Simulation summary

| formula | space group | theory | remark | highest zone-center phonon [cm⁻¹] |
|---|---|---|---|---|
| AlPdLi₂ | F4̄3m, no. 216 | PBEsol | without LO-TO splitting | 438 |